First-principles data

dimer-reconstructed clean (100) surface of silicon, p(2×2) with buckled dimers, etch step CF4(g) → CF3 (on 1 Si) + F (on 1 Si) (CF4 breaking its C-F bond), 1.18 nm² cell | r2SCAN+rVV10 (remark: not checked against measurements; a lower path may exist) | activation energy E_a, referenced to the adsorbed state: 1.09 eV | transition-state energy vs. reactants at infinite separation: 0.89 eV | barrier height for the reverse reaction: 3.94 eV | max_(i<j) (E_j − E_i) along the reaction path: 1.09 eV